Computed values

At the HSE06 ΔSCF on r2SCAN+rVV10 geometries level, a C atom (bonded to H and 2 C, and to Ga of the surface) of intact adsorbed MgCp2 on clean a-InGaZnO4 slab (coverage 0.86 per nm²) (remark: not checked against measurements; one small patch, and a learned potential made the glass; partly dissociated, with a bond stretched by over 18%; at best metastable, as a reacted form is lower) shows a chemical shift of the C 1s binding energy against C with H, 2 C and Mg neighbours in magnesocene vapour of -0.56 eV.
According to DFT-r2SCAN, Mg on Ta's site in rock-salt TaC (space group Fm-3m) (remark: not checked against measurements) has a triply degenerate eigenvalue of the elastic dipole tensor (> 0 for dilatation of the crystal) of -0.5 eV.
At the DFT-r2SCAN level, an O atom (bonded to 2 In and 1 Zn at 1.87 to 2.14 Å) in amorphous 4:1:1 indium-gallium-zinc oxide (defect-free, quenched sample 1) (remark: such values missed their lab check; a learned potential made the glass) shows an electric quadrupole coupling constant C_Q of the O-17 nucleus of 5.06 MHz and an asymmetry ηQ of the quadrupole coupling tensor of 0.42.
At the HSE06 on r2SCAN+rVV10 geometries level, lanthanum-doped Hf0.5Zr0.5O2 in the polar Pca2_1 phase, La on 6.25% of cation sites with compensating V_O on 1.56% of O sites (clamped to the polar phase's (111) plane at +2% biaxial strain, in its own lowest orientation, one quasi-random Hf15Zr15La2O63 cell) (remark: not checked against measurements) shows a calculated energy band gap (counting any defect levels) of 5.0 eV.
At the r2SCAN-D4/SMD//B3LYP-D4 level, the solution-phase reaction H2O + Ga(OH)2(NH2)(H2O) → NH3 + Ga(OH)3(H2O) (solvent: water) (undissociated molecules at 1 mol/L in pure water, no explicit solvent) (remark: checked against only a few measurements) shows a ΔG_rxn at 25 °C of 40.7 kJ/mol.
At the B2GP-PLYP-D3(BJ)//ωB97X-D3(BJ) level, the gas-phase dissociation AlO(OH) → Al(OH) + O (remark: not checked against measurements) shows a dissociation energy at 0 K of 4.39 eV.
At the rev-vdW-DF2 level, an ordered monolayer of the phosphonic acid C4H11O3P (R-PO(OH)2 → RPO3* + H2, R = butyl) on adsorbate-free W(110) surface (4.72 molecules per nm², 1 per cell) (remark: this kind of calculation missed its lab check; such changes were mostly too negative) shows a work function change upon coating of -1.74 eV.
At the PBEsol ΔSCF on r2SCAN+rVV10 geometries level, an N atom (in C6H19N2Si, which has no bond to the surface; bonded to H, 2 C and Si) of reacted SiMe2(NMe2)2 (turned into C6H19N2Si (with H from the slab, with no bond to the surface)) on Ru(0001), with a full layer of H in fcc hollows (coverage 0.99 per nm²) (remark: its lab check passed, but had no case like this; other products may be lower; the hole is probably overscreened in this small cell; a charge-transfer final state, so the main line may lie higher) shows a N 1s core-level binding energy (CLBE, Fermi-level reference, aligned to one measured peak) of 401.81 eV.